Formula  Space group  System  Method  Remark  Result
orthorhombic ZnGeP2  Pmn21  -  AM05  -  E − E(I-42d ordering) 60.74 meV per atom
rhombohedral Ag3Ru4 intermetallic  R-3m  +2% (0001) biaxial strain  DFT (PBEsol)  -  density of states within about 0.2 eV of the Fermi energy 0.989 states/eV per atom; strain energy Es 15.95 meV per atom; average in-plane normal stress (+ tensile, − compressive) 8.561 GPa
monoclinic Mg3Pt2Al4 intermetallic  C2/m  -  DFT (r2SCAN)  -  V/N 16.9 A^3/atom
tetragonal RuNi2Pt2Pd intermetallic  P4mm  -  DFT (r2SCAN)  doubtful  E − E(I-4m2 ordering) -1.621 meV per atom
La2NiCu  Amm2  +4.5% shear strain between [100] and [001]  PET-OMat-S (machine-learned potential)  -  strain energy Es 2.598 meV per atom; shear stress σs 0.786 GPa
orthorhombic Cu3W13 intermetallic  Amm2  -  PET-MAD-S 1.6 (machine-learned potential)  -  formation energy 0.24 eV per atom
Hf4O4TeS3  I4mm  -  rev-vdW-DF2  -  V/N 16.5 A^3/atom
tetragonal HfZr2Pt4Bi4 intermetallic  I-42m  -  hybrid DFT (HSE06)  -  unit cell dimension a 6.486 Å; unit-cell edge length c 12.67 Å; D_calc 12.32 g/cm³; average nearest-neighbor distance ⟨dNN⟩ 2.735 Å; shortest bond length from Zr to its first coordination sphere 2.755 Å; distance from Zr to its farthest first-shell neighbor 2.755 Å
Ru2Co4Ni  R3m  -  DFT (r2SCAN)  doubtful: it includes the strain energy of another functional's geometry  formation energy 0.17 eV per atom
cubic LiYNiSn intermetallic  F-43m  -  MS0  -  V/N 17.1 A^3/atom
orthorhombic In4GaP4Sb  Imm2  -  HSEsol  -  calculated direct band gap 0.670 eV
Pt3Cu4  R3m  +3% biaxial strain in the (10-10) plane  DFT (r2SCAN)  -  V/N 13.9 A^3/atom
hexagonal Ag3AlB8 (silver aluminum boride)  P6/mmm  -  SG4  -  formation energy 0.32 eV per atom
rhombohedral Ni4AgCuAl2 intermetallic  R-3m  -  PET-OMat-S (machine-learned potential)  -  single-crystal elastic constant C11 249.8 GPa; single-crystal elastic constant C12 124.4 GPa; single-crystal elastic constant C13 104.7 GPa; single-crystal elastic constant C33 241.5 GPa; single-crystal elastic constant C44 27.26 GPa
Hf2SiGeO8  I-4m2  -  DFT (r2SCAN)  -  single-crystal elastic constant C33 485.6 GPa; single-crystal elastic constant C44 105.0 GPa; Voigt-Reuss-Hill Poisson ratio ν_VRH 0.302; longitudinal sound velocity vl (polycrystalline) 7.180 km/s; polycrystalline transverse sound velocity 3.822 km/s; ΘD (elastic) 569.8 K
orthorhombic MnCuSn intermetallic  Pnma  -  DFT (PBEsol)  -  formation energy 0.16 eV per atom